First-principles data

Sn2ZrTiO6 in Fm-3m, on the lattice of Pb2ZrTiO6
functional: TPSS
calculated band gap: 1.78 eV

MgCu3O4 in P-43m, at p = 16 GPa
functional: GGA-PBEsol
calculated band gap: 0.00 eV